calcium metagermanate perovskite (Pnma), antimony substituting for germanium by DD-RSH-CAM -> donor level (+1/0) above Ev 5.15 eV, donor level (+1/0) below Ec 0.02 eV